Simulation summary

reconstructed F-terminated amorphous Al2O3, recoil ejection of F from the surface, PKA: F with 2 F–Al bonds to the surface, depth from topmost atom: 1.58 Å, direction: outward normal, cell: 1.11 nm², temperature: 0 K by r2SCAN meta-GGA (remark: a learned potential made the glass) => mean length of its F–Al bonds with the surface prior to the kick 1.83 angstrom, pre-kick Bader charge of the kicked F -0.87 e, mean Bader charge on the bonded Al neighbors before the kick 2.52 e